Computed values

At the DFT (r2SCAN) level, Cs-site Ba (site 2 of 2) in Sn2Cs2O3 (R-3m, no. 166) (12.5% Ba) shows a lattice parameter a of 6.178 Å, a cell parameter along the c axis of 15.94 Å, a mean dopant-site bond length (CN = 6) of 2.897 Å and a lattice volume change on a per-atom basis of -4.469 %.
At the HSE06+D3 level, Si-site Nb (site 2 of 2) in SiSe2 (P21/c, no. 14) (1 in 8) shows a lattice parameter a of 6.607 Å, a unit cell dimension b of 16.91 Å, a cell parameter along the c axis of 6.344 Å, a mean dopant-site bond length (CN = 4) of 2.488 Å and a lattice volume change on a per-atom basis of 1.956 %.
According to DFT (r2SCAN), CuScCaS2Te (Cmcm, no. 63) has a lattice parameter a of 3.836 Å, a unit cell dimension b of 13.49 Å and a cell parameter along the c axis of 10.49 Å.
At the DFT (r2SCAN) level, YZr5N6 (C2/m) shows a lattice parameter a of 5.671 Å, a unit cell dimension b of 9.809 Å, a cell parameter along the c axis of 5.671 Å, a crystal density of 7.021 g/cm³, a mean nearest-neighbor separation of 2.282 Å and a cell angle beta (conventional cell) of 109.4 deg.
According to HSE06+D3, HfSn2Se6 (R-3) has a lattice parameter a of 6.587 Å, a cell parameter along the c axis of 19.24 Å, a crystal density of 6.131 g/cm³, a mean nearest-neighbor separation of 2.692 Å and a mean layer spacing of 6.413 Å.
At the DFT (r2SCAN) level, Se-site Sb (site 1 of 2) in Ga3Cu3Se2Te4 (Cc, no. 9) (1 in 4) shows a lattice parameter a of 20.58 Å, a unit cell dimension b of 8.312 Å, a cell parameter along the c axis of 7.250 Å, a mean dopant-site bond length (CN = 4) of 2.561 Å and a lattice volume change on a per-atom basis of 1.641 %.
At the DFT (r2SCAN) level, Ge-site Te in antifluorite Mg2Ge (Fm-3m, no. 225) (1 in 16) shows a lattice parameter a of 6.397 Å, a mean dopant-site bond length (CN = 8) of 3.007 Å and a lattice volume change on a per-atom basis of 1.437 %.
At the DFT (r2SCAN) level, P-site Sn (site 4 of 4) in Al2InBP4 (Pm, no. 6) (1 in 16) shows a lattice parameter a of 6.656 Å, a unit cell dimension b of 3.801 Å, a cell parameter along the c axis of 6.720 Å, a mean dopant-site bond length (CN = 4) of 2.585 Å and a lattice volume change on a per-atom basis of 1.929 %.
At the DFT (r2SCAN) level, Ti3Nb2C2N3 (I4/mmm) shows a lattice parameter a of 3.073 Å and a cell parameter along the c axis of 21.74 Å.
At the DFT (r2SCAN) level, NiCa6As2 (P-62m, no. 189) shows a lattice parameter a of 7.904 Å and a cell parameter along the c axis of 4.414 Å.
According to DFT (r2SCAN), Sr2Bi2O2S3 (C2/m) has a lattice parameter a of 13.14 Å, a unit cell dimension b of 3.982 Å and a cell parameter along the c axis of 9.512 Å.
According to DFT (r2SCAN), Ga3Fe3Mn2 (Pmmm, no. 47) has a lattice parameter a of 3.644 Å, a unit cell dimension b of 3.689 Å and a cell parameter along the c axis of 7.714 Å.